We ran r²SCAN on TiRhNi4 (F-43m) and found that its formation energy is -0.27 eV/atom.

We ran r²SCAN on Mg2SnSiN4 (Pm) (2 + 2 superlattice) and found that its mean electron effective mass is 0.26 m_e.

We ran GGA-PBEsol on Ti₂W₄MnCo (P2₁/m) (superlattice with a 2 + 2 repeat) and found that its net magnetic moment is 0.13 μB/atom.

When YAsTe (Pnma) is calculated with r²SCAN, the volume is 25.7 Å³/atom.